Simulation summary

r2SCAN run on IrFePb₂O₈ (Cmmm) finished: heat of formation = -1.02 eV/atom
r2SCAN+rVV10 run on CeK₂I₂Cl₄ (C2/m) finished: heat of formation = -2.04 eV/atom